{"compound": "PdIn", "space_group": "Pm-3m, No. 221", "system": "-2% isotropic strain within the (111) plane", "method": "PET-MAD-S 1.6 (machine-learned potential)", "lowest zone-center optical phonon frequency (negative if imaginary) [1/cm]": 121.4}
{"compound": "LiCu2PSe4", "space_group": "I-42m, No. 121", "method": "vdW-DF-cx", "lowest zone-center optical phonon frequency (negative if imaginary) [1/cm]": 16.27}